Crystal & System & Theory & Remark & Result \\
\hline
clean NiAl(110) slab & Mg atom (bonded to 5 C, and to 2 Ni and Al of the surface) of adsorbed MgCp2 (with a ligand detached from its metal), adsorbed at a surface density of 1.08 × 10¹⁴ per cm² & r2SCAN on r2SCAN+rVV10 geometries & partly dissociated, with a bond stretched by over 18% & Bader charge on Mg in the ground state 1.58 e; Bader atomic charge q(Mg) in the core-hole final state, hole charge counted 1.27 e; adsorbate Bader electron gain in the core-hole state (overstates charge transfer) 1.22 \\
hydrolysis of the Si–N linkage of the SiF2-NH moiety in a ring-shaped silicon nitride model cluster, SiF2NH(SiH2NH), in water with H3O⁺ acting as the acid & with 3 extra water molecules treated explicitly, 1 mol L⁻¹ etchant, direct pathway involving no adduct & LC-ωPBE-D3(BJ)/SMD//B3LYP-D4 & this method missed its lab check; no saddle was found, so a constrained structure stands in for it & free-energy barrier from the separated reactants for Si–O bond formation and Si–N bond cleavage with hydrogen transfer at 25 °C 43.5 kJ/mol \\
O vacancy with added S near the interface of orthorhombic Hf0.5Zr0.5O2(100) on amorphous SiO2 & orthorhombic Hf0.5Zr0.5O2 side, distance to interface 1 = 0.7 Å & hybrid DFT (HSE06) & one site in one model & total spin magnetic moment (q = +2) 0.00 Bohr magnetons; closest-neighbor bond length of the S atom, to O, charge state +2 1.668 Å; atomic charge of S in the intrinsic atomic orbital basis, charge state +2 0.14 e \\
Cr monomer at an A step (square microfacet) on Al(111) & - & r2SCAN+rVV10 & - & total-energy difference, adatom at the base of the step minus adatom on the terrace -1.003 eV \\